Q: What does PET-OMat-S (machine-learned potential) give for NiHg3 (Pm-3m)?
A: The formation energy is 0.32 eV per atom.